Simulation summary

HSE06 predicts that normal spinel Al2NiO4 has a maximum site-projected spin moment of 1.737 μ_B. LDA gives BeZnSi2As4 in C2 a theoretical electronic band gap of 0.96 eV.